Simulation summary

formula, space group, method, remark, result
tetragonal MoK2OBr5, I4mm, PBEsol, -, directionally averaged hole effective mass (harmonic mean) 1.806 m_0; maximum local spin moment 0.440 Bohr magnetons
monoclinic GaBiO3, Cm, mBJ, -, directionally averaged hole effective mass (harmonic mean) 1.173 m_0
tetragonal TaSbO5, P4/nmm, LDA, doubtful, directionally averaged hole effective mass (harmonic mean) 2.553 m_0
triclinic Zn3MgGe4As8, P1, r²SCAN, -, directionally averaged hole effective mass (harmonic mean) 0.138 m_0
tetragonal Li2KCsS2, P4mm, r²SCAN, -, directionally averaged hole effective mass (harmonic mean) 1.147 m_0
monoclinic Al3GaP2Bi2, C2, PBEsol, -, directionally averaged hole effective mass (harmonic mean) 0.146 m_0; Hill-averaged shear modulus G_H 33.06 GPa; E_VRH 84.09 GPa; largest normal-mode wavenumber at the simulation cell's Brillouin-zone center 417.7 cm^-1; alloy formation enthalpy from the I-42d parent compounds Al2PBi and Ga2PBi 2.664 meV atom⁻¹; VRH Poisson's ratio 0.272
tetragonal CdAuAgGeTe4, I-4, HSE06, -, directionally averaged hole effective mass (harmonic mean) 0.124 m_0; alloy formation enthalpy from the I-4 parent compounds Ag2CdGeTe4 and Au2CdGeTe4 -1.374 meV atom⁻¹
Sr2AlVO6, Fm-3m, r²SCAN, doubtful, directionally averaged hole effective mass (harmonic mean) 1.101 m_0
monoclinic Rb2H2Se, C2/c, AM05, doubtful, directionally averaged hole effective mass (harmonic mean) 3.050 m_0
SrBeSi2As4, I-4, r²SCAN, doubtful: the gap is so narrow that the bands may be inverted, directionally averaged hole effective mass (harmonic mean) 0.221 m_0
trigonal RhLiSe2, P-3m1, MS2, -, directionally averaged hole effective mass (harmonic mean) 0.796 m_0
rhombohedral ZnHg3CdS5, R3m, r²SCAN+D3(BJ), -, directionally averaged hole effective mass (harmonic mean) 0.163 m_0
rhombohedral Zn2BeCdS4, R3m, PBEsol, -, directionally averaged hole effective mass (harmonic mean) 0.514 m_0; Hill-averaged shear modulus G_H 30.41 GPa; E_VRH 80.39 GPa; C11 115.5 GPa; C12 50.63 GPa
LaHfNbO6, P-31c, LDA, -, directionally averaged hole effective mass (harmonic mean) 1.918 m_0
tetragonal CaSr3H8, I4/mmm, r²SCAN, -, directionally averaged hole effective mass (harmonic mean) 0.350 m_0
triclinic ZnMgSi2Sb3P, P1, N12, -, directionally averaged hole effective mass (harmonic mean) 0.180 m_0; alloy formation enthalpy from the I-4 parent compounds MgZnSi2P4 and MgZnSi2Sb4 25.21 meV atom⁻¹
cubic HfCa6S8, Fm-3m, r²SCAN, -, directionally averaged hole effective mass (harmonic mean) 0.671 m_0
triclinic B6N2P2SbAs, P1, r²SCAN+SOC, -, directionally averaged hole effective mass (harmonic mean) 0.437 m_0
Pb6SiO8, F-43m, PBEsol, -, directionally averaged hole effective mass (harmonic mean) 2.087 m_0; Hill-averaged shear modulus G_H 21.26 GPa; E_VRH 53.25 GPa; C11 55.69 GPa; C12 25.89 GPa; C44 26.98 GPa
rhombohedral Mg2Cd3STe4, R3m, r²SCAN, -, directionally averaged hole effective mass (harmonic mean) 0.338 m_0
monoclinic Y2Si2Se7, C2/m, r²SCAN, -, directionally averaged hole effective mass (harmonic mean) 0.589 m_0
orthorhombic HgCd2Mg2Se5, Imm2, PBEsol+D3, -, directionally averaged hole effective mass (harmonic mean) 0.347 m_0
In2AlGaSe4, C2, AM05, doubtful: it relaxed to a cell whose proportions differ from the given one's by over 8%, directionally averaged hole effective mass (harmonic mean) 0.912 m_0
Na2GeBrCl3, Amm2, r²SCAN, -, directionally averaged hole effective mass (harmonic mean) 1.655 m_0; largest normal-mode wavenumber at the simulation cell's Brillouin-zone center 216.5 cm^-1
TlNaTeBr4Cl2, C2, PBEsol, -, directionally averaged hole effective mass (harmonic mean) 1.062 m_0; Hill-averaged shear modulus G_H 3.85 GPa; E_VRH 10.50 GPa; VRH Poisson's ratio 0.365; longitudinal wave speed c_L in a polycrystal 2.113 km/s
monoclinic KRbP2F8, C2, AM05, doubtful, directionally averaged hole effective mass (harmonic mean) 6.307 m_0
monoclinic CoBaS2O8, C2/m, LDA+U, doubtful, directionally averaged hole effective mass (harmonic mean) 3.519 m_0
trigonal NaKPH, P3m1, rMGGAC, -, directionally averaged hole effective mass (harmonic mean) 1.149 m_0
monoclinic SnCaSr2Te4, P2/m, PBEsol, -, "directionally averaged hole effective mass (harmonic mean) 0.812 m_0; Hill-averaged shear modulus G_H 22.63 GPa; E_VRH 56.94 GPa; VRH Poisson's ratio 0.258; longitudinal wave speed c_L in a polycrystal 3.658 km/s; speed of sound (shear waves, polycrystal) 2.089 km/s"
rhombohedral Mg3Be4Se2Te5, R3m, AK13, -, directionally averaged hole effective mass (harmonic mean) 0.665 m_0
rhombohedral MgSrS2O8, R-3, LDA, -, directionally averaged hole effective mass (harmonic mean) 2.994 m_0
orthorhombic WMo2N6, C222, r²SCAN, doubtful, directionally averaged hole effective mass (harmonic mean) 0.772 m_0